DFT results

When the gas-phase reaction TaF4(SMe) → TaF4 + SMe is calculated with PBE0-D3(BJ), the R(Ta-S_LG) in the reactant, LG = leaving group is 2.346 Å, the Wiberg-Mayer bond order to the leaving group (total) is 1.14, the relaxed force constant of the breaking bond is 242 N/m, the sum of Bader atomic charges over the leaving ligand in the reactant is -0.36 e and the electronic dissociation energy to frozen fragments is 363 kJ mol⁻¹.